compound; system; method; remark; result
methylated amorphous SiO2 (a model of SiOCH), with 2.8 Si-CH3 and 1.4 OH per nm²; "reaction C-H* + RuO4 → C-(RuO4·H)* at a full inhibitor layer of octylphosphonic acid (bound by OctPO3H2 + OH* → PC8H18O3* + H2O; 0.7 per nm²), 1.45 nm² cell"; rev-vdW-DF2//r²SCAN+rVV10; "not checked against measurements; an unconfirmed saddle; one patch of a glass that a learned potential made; the slab may have a lower form"; "saddle-point energy relative to the isolated reactants 0.82 eV; activation barrier from the adsorbed state 1.12 eV; ΔETS = ETS(with inhibitor) − ETS(without inhibitor), best site on each surface 0.00 eV"
a-HfO₂ slab with 6.7 surface OH per nm²; "reaction O-[C4H12NSi]* + HfI4 → O-HfI3* + [C4H12NSi]I at a full inhibitor layer of bis(dimethylamino)dimethylsilane (bound by SiMe2(NMe2)2 + H* → SiC4H12N* + C2H7N; 1.7 per nm²), less one molecule per cell,, 1.19 nm² cell"; ωB97M-V//r²SCAN+rVV10; "not checked against measurements; one patch of a glass that a learned potential made"; "saddle-point energy relative to the isolated reactants -0.14 eV; activation barrier from the adsorbed state 1.44 eV; E(adsorbed products) − E(separated reactants) -0.98 eV; energy of the separated products relative to the separated reactants 0.02 eV"
a-Al₂O₃ slab with 7.2 surface OH per nm²; "reaction O-H* + MoO2Cl2 → O-MoO2Cl* + HCl at a full inhibitor layer of ethanol (bound by EtOH + OH* → C2H5O* + H2O; 5.4 per nm²), less one molecule per cell,, 1.11 nm² cell"; r²SCAN+rVV10; "not checked against measurements; one patch of a glass that a learned potential made; the slab has a lower form"; "saddle-point energy relative to the isolated reactants -0.41 eV; activation barrier from the adsorbed state 0.54 eV; E(adsorbed products) − E(separated reactants) -0.42 eV; energy of the separated products relative to the separated reactants -0.35 eV"
bare TiN(100) slab; "reaction [C4H10O3P]* + Mo(cht)(CO)3 → [C4H10O3P]Mo(cht)(CO)2* + CO (Mo(cht)(CO)3 = tricarbonyl(cycloheptatriene)molybdenum) at a full inhibitor layer of butylphosphonic acid (bound by BuPO3H2 → PC4H10O3* + ½ H2; 5.6 per nm²), less one molecule per cell,, 1.78 nm² cell"; optB88-vdW//r²SCAN+rVV10; "not checked against measurements; a higher saddle may lie on the way; a spectator ligand has slipped on or left its metal"; saddle-point energy relative to the isolated reactants 2.78 eV
clean W(110); "reaction Ru(EtCp)2 → Ru(EtCp)* + EtCp* (Ru(EtCp)2 = bis(ethylcyclopentadienyl)ruthenium) at a full inhibitor layer of acetylacetone (enol) (bound by Hacac → C5H7O2* + ½ H2; 2.7 per nm²), 1.48 nm² cell"; r²SCAN+rVV10; "not checked against measurements; a structure isn't fully relaxed; from a constrained structure, not a true saddle; the inhibitors move aside, over an unknown barrier"; "saddle-point energy relative to the isolated reactants 4.57 eV; activation barrier from the adsorbed state 5.36 eV; ΔETS = ETS(with inhibitor) − ETS(without inhibitor), best site on each surface 7.98 eV"
a-Si₃N₄ slab terminated by NH₂ (4.3 nm⁻²) and NH (4.3 nm⁻²); "reaction [C7H5O2]* + Ru(tmm)(CO)3 → [C7H5O2]Ru(tmm)(CO)2* + CO (Ru(tmm)(CO)3 = tricarbonyl(trimethylenemethane)ruthenium) at a full inhibitor layer of benzoic acid (bound by PhCOOH + NH2* → C7H5O2* + NH3; 4.3 per nm²), less one molecule per cell,, 1.16 nm² cell"; HSE06-D3(BJ)//r²SCAN+rVV10; "not checked against measurements; its edge-sharing tetrahedra may be unusually reactive; one patch of a glass that a learned potential made; the slab has a lower form"; "saddle-point energy relative to the isolated reactants 1.37 eV; activation barrier from the adsorbed state 1.98 eV; E(adsorbed products) − E(separated reactants) 1.19 eV; energy of the separated products relative to the separated reactants 1.21 eV"
clean Ru(0001); "reaction HfCp2Cl2 → Hf(C5H5)2Cl* + Cl* (HfCp2Cl2 = dichlorobis(cyclopentadienyl)hafnium) at a full inhibitor layer of (dimethylamino)trimethylsilane (bound by SiMe3(NMe2) → SiC5H14N* + ½ H2; 1.9 per nm²), 1.57 nm² cell"; optB88-vdW//r²SCAN+rVV10; "not checked against measurements; an unconfirmed saddle; the inhibitors move aside, over an unknown barrier"; "saddle-point energy relative to the isolated reactants 0.10 eV; activation barrier from the adsorbed state 0.81 eV; ΔETS = ETS(with inhibitor) − ETS(without inhibitor), best site on each surface 1.63 eV"
clean Cu(111); "reaction Hf(NMe2)4 → C8H23HfN4* + H* (by C-H scission; Hf(NMe2)4 = tetrakis(dimethylamido)hafnium) at a full inhibitor layer of ethanethiol (bound by EtSH → C2H5S* + ½ H2; 6.1 per nm²), less one molecule per cell,, 1.48 nm² cell"; r²SCAN+rVV10; "not checked against measurements; an unconfirmed saddle"; "saddle-point energy relative to the isolated reactants 0.54 eV; activation barrier from the adsorbed state 1.32 eV"
bare Mo(110); "reaction MoOCl4 → MoOCl3* + Cl* at a full inhibitor layer of pyridine (bound by pyridine → C5H4N* + ½ H2; 4.6 per nm²), less one molecule per cell,, 1.54 nm² cell"; optB88-vdW//r²SCAN+rVV10; "not checked against measurements; from a constrained structure, not a true saddle; the inhibitors move aside, over an unknown barrier"; saddle-point energy relative to the isolated reactants -3.16 eV